- dissociation of CHF₃ into CF₃ and H in the gas phase: ωB97M-V//ωB97X-D3(BJ) (remark: not checked against measurements) 0 K bond dissociation energy 4.53 eV
- the gas-phase dissociation TiCl(NMe2) → TiCl + NMe2: PBE0-D3(BJ)//ωB97X-D3(BJ) (remark: not checked against measurements) 0 K bond dissociation energy 3.47 eV
- gas-phase dissociation BCl(NEtMe) → B(NEtMe) + Cl: B2GP-PLYP-D3(BJ)//ωB97X-D3(BJ) (remark: not checked against measurements) 0 K bond dissociation energy 3.79 eV
- gas-phase dissociation TiCl3(NMe2) → TiCl3 + NMe2: ωB97M-V//ωB97X-D3(BJ) (remark: not checked against measurements) 0 K bond dissociation energy 2.89 eV
- gas-phase dissociation RhCp(CNMe) → Rh(CNMe) + Cp, CNMe: methyl isocyanide: ωB97M-V//ωB97X-D3(BJ) (remark: not checked against measurements; a ground state's spin is unsure) 0 K bond dissociation energy 2.86 eV
- the gas-phase dissociation SiHF2I → SiHFI + F: B2GP-PLYP-D3(BJ)//ωB97X-D3(BJ) (remark: not checked against measurements) 0 K bond dissociation energy 6.60 eV
- gas-phase dissociation C3H8 → nPr + H, parent molecule: propane: PBE0-D3(BJ)//ωB97X-D3(BJ) (remark: not checked against measurements) 0 K bond dissociation energy 4.14 eV
- gas-phase dissociation PdCl2(PMe3) → PdCl2 + PMe3: ωB97M-V//ωB97X-D3(BJ) (remark: not checked against measurements) 0 K bond dissociation energy 3.05 eV
- gas-phase fragmentation of Co(O₂CH) into atomic cobalt and O₂CH: ωB97M-V//ωB97X-D3(BJ) (remark: not checked against measurements) 0 K bond dissociation energy 4.19 eV
- dissociation of GeH₂(AsH₃) into GeH(AsH₃) and H in the gas phase: CCSD(T)//ωB97X-D3(BJ) (remark: not checked against measurements) 0 K bond dissociation energy 2.95 eV
- the gas-phase dissociation Si(OH)(OEt) → Si(OH) + OEt: B2GP-PLYP-D3(BJ)//ωB97X-D3(BJ) (remark: not checked against measurements; a structure keeps a stray imaginary mode) 0 K bond dissociation energy 4.80 eV
- gas-phase dissociation Ni(CO)3(NCMe) → Ni(CO)2(NCMe) + CO, NCMe: acetonitrile: ωB97M-V//ωB97X-D3(BJ) (remark: not checked against measurements) 0 K bond dissociation energy 0.90 eV